Crystal, Symmetry, Method, Result
Ag1 Cu1 S3 Zr1, "Pnma, orthorhombic", r²SCAN, "number of electrons in occupied 4d states per Ag atom 9.8; silver 4d band centre (filled states only, valence band top at zero) -3.77 eV; number of electrons in occupied 3d states per Cu atom 9.6; copper 3d band centre (filled states only, valence band top at zero) -2.55 eV; number of electrons in occupied 4d states per Zr atom 2.7; number of electrons in occupied 3p states per S atom 4.8"
Mg1 Rh2 Sb1, "Fm-3m, cubic", r²SCAN, number of electrons in occupied 4d states per Rh atom 8.7; normalized first moment of the occupied Rh 4d projected density of states about EF -2.98 eV; number of electrons in occupied 5s states per Sb atom 1.5; normalized first moment of the occupied Sb 5s projected density of states about EF -11.27 eV; number of electrons in occupied 5p states per Sb atom 3.5; normalized first moment of the occupied Sb 5p projected density of states about EF -5.23 eV